Simulation summary

r²SCAN+rVV10 run on monoclinic NiRuTe4 (P21/c, no. 14) finished: maximum local magnetic moment = 0.97 Bohr magnetons, magnetisation μ0M = 0.00 T, absolute DOS spin polarization at EF = 0.00 %, energy gain of the FM state over the most stable alternative spin configuration = -60 meV per magnetic atom